DFT results

When a neutral Sn-on-In antisite in Ni3InSnS2 (R-3m) (28-atom cell) is calculated with DFT (PBEsol), the D(E) averaged from about 0.4 eV below to about 0.4 eV above EF is 0.502 states/eV per atom.
We ran r2SCAN meta-GGA on a (001) film of ZrIn2 (about 14 Å thick, with Zn for the outermost In) and found that its electron work function is 3.80 eV.
We ran DFT (PBEsol) on Co3NiSiGe (Pmn21) and found that its V/N is 10.8 Å³ per atom.
We ran HISS on an antimony-for-tin substitution in Mg6Sn2Sr (P4/mmm, #123) (sublattice concentration 1/8) (remark: doubtful) and found that its D(E) averaged from about 0.4 eV below to about 0.4 eV above EF is 0.300 states/eV per atom.
When an ordered In0.25Al0.75P0.75Sb0.25(11-20) slab (R3m, #160) (6.1 Å thick film) is calculated with HSEsol, the theoretical electronic band gap is 0.73 eV.
When Mg substituting for Bi in CaBi2O4 (C2/m) (1 in 8) is calculated with DFT (PBEsol), the substitution energy is -0.85 eV.
We ran HSE06 hybrid DFT on Na4H4Cl5F3 (Cm) and found that its average distance between each F atom and its closest neighbour is 1.000 angstrom and its average distance between each Cl atom and its closest neighbour is 1.688 angstrom.
We ran DFT (PBEsol) on Au substituting for Pd in a sheet of PdGeS3 (1 in 4) (remark: doubtful: the cells may differ in a second way, such as a distortion that only some of them made, so their differences needn't come from the stated change) and found that its z_max − z_min of the atomic positions is 8.351 angstrom and its ΔA_atom/A_atom is 0.652 %.